DFT results

formula, symmetry, method, lowest phonon frequency at cell-doubling wave vectors from r2SCAN (negative values denote imaginary modes) [cm^-1], "ω_max(Γ) (r2SCAN, no LO-TO splitting) [cm^-1]", "min. optical phonon freq. at Γ (DFT-r2SCAN, neg. if imag.) [cm^-1]", maximum phonon energy ħω_max (r²SCAN) [cm^-1], "wavenumber of the largest-magnitude imaginary phonon at the r2SCAN level including dispersion interactions (negative by convention, 0 if none) [cm^-1]"
In4MoSe10Ta4, No. 38, "r²SCAN+rVV10, harmonic", -13, 306, 14, 306, -13